compound, case, functional, remark, result
gaseous Mg(NH2)(NEt2), name: amido(diethylamido)magnesium, binary-encounter-Bethe (BEB) theory on G0W0 levels//ωB97X-D3(BJ), not checked against measurements, ionization rate constant Kiz for Maxwellian electrons at Te = 2 eV 9.9e-16 m³/s; ionization rate constant Kiz for Maxwellian electrons at Te = 3 eV 6.1e-15 m³/s; ionization rate constant Kiz for Maxwellian electrons at Te = 5 eV 3.3e-14 m³/s; ionization rate constant Kiz for Maxwellian electrons at Te = 10 eV 1.6e-13 m³/s
gaseous CH3C≡CH, name: propyne, binary-encounter-Bethe (BEB) theory on G0W0 levels//ωB97X-D3(BJ), not checked against measurements, ionization rate constant Kiz for Maxwellian electrons at Te = 2 eV 1.7e-16 m³/s; ionization rate constant Kiz for Maxwellian electrons at Te = 3 eV 1.5e-15 m³/s; ionization rate constant Kiz for Maxwellian electrons at Te = 5 eV 9.6e-15 m³/s; ionization rate constant Kiz for Maxwellian electrons at Te = 10 eV 5.1e-14 m³/s
gaseous Al(NEt2)2, name: bis(diethylamido)aluminium, binary-encounter-Bethe (BEB) theory on G0W0 levels//ωB97X-D3(BJ), not checked against measurements, ionization rate constant Kiz for Maxwellian electrons at Te = 2 eV 1.4e-15 m³/s; ionization rate constant Kiz for Maxwellian electrons at Te = 3 eV 8.9e-15 m³/s; ionization rate constant Kiz for Maxwellian electrons at Te = 5 eV 5e-14 m³/s; ionization rate constant Kiz for Maxwellian electrons at Te = 10 eV 2.4e-13 m³/s
gaseous TaH4, name: tantalum tetrahydride, binary-encounter-Bethe (BEB) theory on G0W0 levels//ωB97X-D3(BJ), not checked against measurements, ionization rate constant Kiz for Maxwellian electrons at Te = 2 eV 4.2e-16 m³/s; ionization rate constant Kiz for Maxwellian electrons at Te = 3 eV 2.8e-15 m³/s; ionization rate constant Kiz for Maxwellian electrons at Te = 5 eV 1.5e-14 m³/s; ionization rate constant Kiz for Maxwellian electrons at Te = 10 eV 6.8e-14 m³/s
gaseous Nb(NMe2)3, name: tris(dimethylamido)niobium, binary-encounter-Bethe (BEB) theory on G0W0 levels//ωB97X-D3(BJ), not checked against measurements, ionization rate constant Kiz for Maxwellian electrons at Te = 2 eV 2.8e-15 m³/s; ionization rate constant Kiz for Maxwellian electrons at Te = 3 eV 1.4e-14 m³/s; ionization rate constant Kiz for Maxwellian electrons at Te = 5 eV 6.4e-14 m³/s; ionization rate constant Kiz for Maxwellian electrons at Te = 10 eV 2.7e-13 m³/s
gaseous TaCl5(AsH3), name: (arsine)pentachlorotantalum, binary-encounter-Bethe (BEB) theory on G0W0 levels//ωB97X-D3(BJ), not checked against measurements, ionization rate constant Kiz for Maxwellian electrons at Te = 2 eV 5.7e-16 m³/s; ionization rate constant Kiz for Maxwellian electrons at Te = 3 eV 5.4e-15 m³/s; ionization rate constant Kiz for Maxwellian electrons at Te = 5 eV 3.8e-14 m³/s; ionization rate constant Kiz for Maxwellian electrons at Te = 10 eV 2e-13 m³/s
gaseous GeH(SiH3), name: hydrido(silyl)germanium, binary-encounter-Bethe (BEB) theory on G0W0 levels//ωB97X-D3(BJ), not checked against measurements, ionization rate constant Kiz for Maxwellian electrons at Te = 2 eV 5.7e-16 m³/s; ionization rate constant Kiz for Maxwellian electrons at Te = 3 eV 3.8e-15 m³/s; ionization rate constant Kiz for Maxwellian electrons at Te = 5 eV 2.1e-14 m³/s; ionization rate constant Kiz for Maxwellian electrons at Te = 10 eV 8.8e-14 m³/s
gaseous Ru(CO)3(thf), name: tricarbonyl(tetrahydrofuran)ruthenium, binary-encounter-Bethe (BEB) theory on G0W0 levels//ωB97X-D3(BJ), not checked against measurements, ionization rate constant Kiz for Maxwellian electrons at Te = 2 eV 1.4e-15 m³/s; ionization rate constant Kiz for Maxwellian electrons at Te = 3 eV 8.1e-15 m³/s; ionization rate constant Kiz for Maxwellian electrons at Te = 5 eV 4.2e-14 m³/s; ionization rate constant Kiz for Maxwellian electrons at Te = 10 eV 2e-13 m³/s
gaseous LaOF, name: fluorooxolanthanum, binary-encounter-Bethe (BEB) theory on G0W0 levels//ωB97X-D3(BJ), not checked against measurements, ionization rate constant Kiz for Maxwellian electrons at Te = 2 eV 4.9e-16 m³/s; ionization rate constant Kiz for Maxwellian electrons at Te = 3 eV 3.1e-15 m³/s; ionization rate constant Kiz for Maxwellian electrons at Te = 5 eV 1.6e-14 m³/s; ionization rate constant Kiz for Maxwellian electrons at Te = 10 eV 7.1e-14 m³/s
gaseous Se2, name: diselenium, binary-encounter-Bethe (BEB) theory on G0W0 levels//ωB97X-D3(BJ), not checked against measurements, ionization rate constant Kiz for Maxwellian electrons at Te = 2 eV 5.2e-16 m³/s; ionization rate constant Kiz for Maxwellian electrons at Te = 3 eV 3.5e-15 m³/s; ionization rate constant Kiz for Maxwellian electrons at Te = 5 eV 1.9e-14 m³/s; ionization rate constant Kiz for Maxwellian electrons at Te = 10 eV 8.1e-14 m³/s
gaseous TaO(OH)(OtBu)2, name: bis(tert-butoxo)(hydroxo)oxotantalum, binary-encounter-Bethe (BEB) theory on Hartree-Fock orbitals with an ωB97M-V threshold, not checked against measurements, ionization rate constant Kiz for Maxwellian electrons at Te = 2 eV 2.9e-16 m³/s; ionization rate constant Kiz for Maxwellian electrons at Te = 3 eV 3.2e-15 m³/s; ionization rate constant Kiz for Maxwellian electrons at Te = 5 eV 2.7e-14 m³/s; ionization rate constant Kiz for Maxwellian electrons at Te = 10 eV 1.7e-13 m³/s
gaseous AuMe2, name: dimethylgold, binary-encounter-Bethe (BEB) theory on G0W0 levels//ωB97X-D3(BJ), not checked against measurements, ionization rate constant Kiz for Maxwellian electrons at Te = 2 eV 4.7e-16 m³/s; ionization rate constant Kiz for Maxwellian electrons at Te = 3 eV 3.5e-15 m³/s; ionization rate constant Kiz for Maxwellian electrons at Te = 5 eV 2.1e-14 m³/s; ionization rate constant Kiz for Maxwellian electrons at Te = 10 eV 1e-13 m³/s
gaseous La(NH2)2, name: diamidolanthanum, binary-encounter-Bethe (BEB) theory on G0W0 levels//ωB97X-D3(BJ), not checked against measurements, ionization rate constant Kiz for Maxwellian electrons at Te = 2 eV 4.4e-15 m³/s; ionization rate constant Kiz for Maxwellian electrons at Te = 3 eV 1.5e-14 m³/s; ionization rate constant Kiz for Maxwellian electrons at Te = 5 eV 4.8e-14 m³/s; ionization rate constant Kiz for Maxwellian electrons at Te = 10 eV 1.5e-13 m³/s
gaseous Pd(hfac), name: (hexafluoroacetylacetonato)palladium, binary-encounter-Bethe (BEB) theory on Hartree-Fock orbitals with an ωB97M-V threshold, not checked against measurements; its ionization threshold is unsure, ionization rate constant Kiz for Maxwellian electrons at Te = 2 eV 2.5e-16 m³/s
gaseous ReS2, name: rhenium disulfide, binary-encounter-Bethe (BEB) theory on G0W0 levels//ωB97X-D3(BJ), not checked against measurements, ionization rate constant Kiz for Maxwellian electrons at Te = 2 eV 6.5e-16 m³/s; ionization rate constant Kiz for Maxwellian electrons at Te = 3 eV 4.7e-15 m³/s; ionization rate constant Kiz for Maxwellian electrons at Te = 5 eV 2.7e-14 m³/s; ionization rate constant Kiz for Maxwellian electrons at Te = 10 eV 1.2e-13 m³/s
gaseous SiH2(SH), name: dihydrido(sulfanyl)silicon, binary-encounter-Bethe (BEB) theory on G0W0 levels//ωB97X-D3(BJ), not checked against measurements, ionization rate constant Kiz for Maxwellian electrons at Te = 2 eV 4.2e-16 m³/s; ionization rate constant Kiz for Maxwellian electrons at Te = 3 eV 2.9e-15 m³/s; ionization rate constant Kiz for Maxwellian electrons at Te = 5 eV 1.6e-14 m³/s; ionization rate constant Kiz for Maxwellian electrons at Te = 10 eV 7.4e-14 m³/s
gaseous MoOF, name: fluorooxomolybdenum, binary-encounter-Bethe (BEB) theory on G0W0 levels//ωB97X-D3(BJ), not checked against measurements, ionization rate constant Kiz for Maxwellian electrons at Te = 2 eV 2.4e-16 m³/s; ionization rate constant Kiz for Maxwellian electrons at Te = 3 eV 1.7e-15 m³/s; ionization rate constant Kiz for Maxwellian electrons at Te = 5 eV 1e-14 m³/s; ionization rate constant Kiz for Maxwellian electrons at Te = 10 eV 5.2e-14 m³/s
gaseous CoS, name: cobalt monosulfide, binary-encounter-Bethe (BEB) theory on Hartree-Fock orbitals with an ωB97M-V threshold, not checked against measurements, ionization rate constant Kiz for Maxwellian electrons at Te = 2 eV 6e-16 m³/s; ionization rate constant Kiz for Maxwellian electrons at Te = 3 eV 3.6e-15 m³/s; ionization rate constant Kiz for Maxwellian electrons at Te = 5 eV 1.7e-14 m³/s; ionization rate constant Kiz for Maxwellian electrons at Te = 10 eV 6.9e-14 m³/s
gaseous NClBr, name: bromochloronitrogen, binary-encounter-Bethe (BEB) theory on G0W0 levels//ωB97X-D3(BJ), not checked against measurements, ionization rate constant Kiz for Maxwellian electrons at Te = 2 eV 2e-16 m³/s; ionization rate constant Kiz for Maxwellian electrons at Te = 3 eV 1.8e-15 m³/s; ionization rate constant Kiz for Maxwellian electrons at Te = 5 eV 1.3e-14 m³/s; ionization rate constant Kiz for Maxwellian electrons at Te = 10 eV 6.5e-14 m³/s
gaseous Si(NC4H8), name: (pyrrolidino)silicon, binary-encounter-Bethe (BEB) theory on G0W0 levels//ωB97X-D3(BJ), not checked against measurements, ionization rate constant Kiz for Maxwellian electrons at Te = 2 eV 1.3e-15 m³/s; ionization rate constant Kiz for Maxwellian electrons at Te = 3 eV 6.8e-15 m³/s; ionization rate constant Kiz for Maxwellian electrons at Te = 5 eV 3.2e-14 m³/s; ionization rate constant Kiz for Maxwellian electrons at Te = 10 eV 1.4e-13 m³/s
gaseous FeF3, name: iron trifluoride, binary-encounter-Bethe (BEB) theory on Hartree-Fock orbitals with an ωB97M-V threshold, not checked against measurements, ionization rate constant Kiz for Maxwellian electrons at Te = 2 eV 1e-17 m³/s; ionization rate constant Kiz for Maxwellian electrons at Te = 3 eV 1.9e-16 m³/s
gaseous Sn(allyl)Me3, name: (allyl)trimethyltin, binary-encounter-Bethe (BEB) theory on G0W0 levels//ωB97X-D3(BJ), not checked against measurements, ionization rate constant Kiz for Maxwellian electrons at Te = 2 eV 7e-16 m³/s; ionization rate constant Kiz for Maxwellian electrons at Te = 3 eV 5.3e-15 m³/s; ionization rate constant Kiz for Maxwellian electrons at Te = 5 eV 3.3e-14 m³/s; ionization rate constant Kiz for Maxwellian electrons at Te = 10 eV 1.7e-13 m³/s
gaseous PtS2, name: platinum disulfide, binary-encounter-Bethe (BEB) theory on G0W0 levels//ωB97X-D3(BJ), not checked against measurements; spin-contaminated, ionization rate constant Kiz for Maxwellian electrons at Te = 2 eV 5.2e-16 m³/s; ionization rate constant Kiz for Maxwellian electrons at Te = 3 eV 4e-15 m³/s; ionization rate constant Kiz for Maxwellian electrons at Te = 5 eV 2.4e-14 m³/s; ionization rate constant Kiz for Maxwellian electrons at Te = 10 eV 1.1e-13 m³/s
gaseous MgEt2, name: diethylmagnesium, binary-encounter-Bethe (BEB) theory on G0W0 levels//ωB97X-D3(BJ), not checked against measurements, ionization rate constant Kiz for Maxwellian electrons at Te = 2 eV 7.2e-16 m³/s; ionization rate constant Kiz for Maxwellian electrons at Te = 3 eV 4.9e-15 m³/s; ionization rate constant Kiz for Maxwellian electrons at Te = 5 eV 2.8e-14 m³/s; ionization rate constant Kiz for Maxwellian electrons at Te = 10 eV 1.3e-13 m³/s
gaseous GaMePh, name: methyl(phenyl)gallium, binary-encounter-Bethe (BEB) theory on G0W0 levels//ωB97X-D3(BJ), not checked against measurements, ionization rate constant Kiz for Maxwellian electrons at Te = 2 eV 1.1e-15 m³/s; ionization rate constant Kiz for Maxwellian electrons at Te = 3 eV 6.7e-15 m³/s; ionization rate constant Kiz for Maxwellian electrons at Te = 5 eV 3.5e-14 m³/s; ionization rate constant Kiz for Maxwellian electrons at Te = 10 eV 1.6e-13 m³/s
gaseous LaH(OiPr)2, name: hydridodiisopropoxolanthanum, binary-encounter-Bethe (BEB) theory on Hartree-Fock orbitals with an ωB97M-V threshold, not checked against measurements, ionization rate constant Kiz for Maxwellian electrons at Te = 2 eV 8.3e-16 m³/s; ionization rate constant Kiz for Maxwellian electrons at Te = 3 eV 5.7e-15 m³/s; ionization rate constant Kiz for Maxwellian electrons at Te = 5 eV 3.4e-14 m³/s; ionization rate constant Kiz for Maxwellian electrons at Te = 10 eV 1.7e-13 m³/s
gaseous Ru(OMe)2, name: dimethoxoruthenium, binary-encounter-Bethe (BEB) theory on G0W0 levels//ωB97X-D3(BJ), not checked against measurements, ionization rate constant Kiz for Maxwellian electrons at Te = 2 eV 6.2e-16 m³/s; ionization rate constant Kiz for Maxwellian electrons at Te = 3 eV 4.3e-15 m³/s; ionization rate constant Kiz for Maxwellian electrons at Te = 5 eV 2.5e-14 m³/s; ionization rate constant Kiz for Maxwellian electrons at Te = 10 eV 1.2e-13 m³/s
gaseous Nb(NtBu)Br3, name: tribromo(tert-butylimido)niobium, binary-encounter-Bethe (BEB) theory on G0W0 levels//ωB97X-D3(BJ), not checked against measurements, ionization rate constant Kiz for Maxwellian electrons at Te = 2 eV 8.2e-16 m³/s; ionization rate constant Kiz for Maxwellian electrons at Te = 3 eV 7e-15 m³/s; ionization rate constant Kiz for Maxwellian electrons at Te = 5 eV 4.6e-14 m³/s; ionization rate constant Kiz for Maxwellian electrons at Te = 10 eV 2.3e-13 m³/s
gaseous LaCl2(NEt2), name: dichloro(diethylamido)lanthanum, binary-encounter-Bethe (BEB) theory on G0W0 levels//ωB97X-D3(BJ), not checked against measurements, ionization rate constant Kiz for Maxwellian electrons at Te = 2 eV 8.5e-16 m³/s; ionization rate constant Kiz for Maxwellian electrons at Te = 3 eV 6.6e-15 m³/s; ionization rate constant Kiz for Maxwellian electrons at Te = 5 eV 4.1e-14 m³/s; ionization rate constant Kiz for Maxwellian electrons at Te = 10 eV 2e-13 m³/s
gaseous Hf(NHMe)(NMe2)3, name: tris(dimethylamido)(methylamido)hafnium, binary-encounter-Bethe (BEB) theory on Hartree-Fock orbitals with an ωB97M-V threshold, not checked against measurements, ionization rate constant Kiz for Maxwellian electrons at Te = 2 eV 1.2e-15 m³/s; ionization rate constant Kiz for Maxwellian electrons at Te = 3 eV 7.6e-15 m³/s; ionization rate constant Kiz for Maxwellian electrons at Te = 5 eV 4.4e-14 m³/s; ionization rate constant Kiz for Maxwellian electrons at Te = 10 eV 2.2e-13 m³/s
gaseous SiMe2(OH), name: hydroxodimethylsilicon, binary-encounter-Bethe (BEB) theory on G0W0 levels//ωB97X-D3(BJ), not checked against measurements, ionization rate constant Kiz for Maxwellian electrons at Te = 2 eV 4.6e-16 m³/s; ionization rate constant Kiz for Maxwellian electrons at Te = 3 eV 2.9e-15 m³/s; ionization rate constant Kiz for Maxwellian electrons at Te = 5 eV 1.7e-14 m³/s; ionization rate constant Kiz for Maxwellian electrons at Te = 10 eV 8.4e-14 m³/s
gaseous Mg(NEtMe)2, name: bis(ethylmethylamido)magnesium, binary-encounter-Bethe (BEB) theory on Hartree-Fock orbitals with an ωB97M-V threshold, not checked against measurements, ionization rate constant Kiz for Maxwellian electrons at Te = 2 eV 1.2e-15 m³/s; ionization rate constant Kiz for Maxwellian electrons at Te = 3 eV 6.6e-15 m³/s; ionization rate constant Kiz for Maxwellian electrons at Te = 5 eV 3.5e-14 m³/s; ionization rate constant Kiz for Maxwellian electrons at Te = 10 eV 1.7e-13 m³/s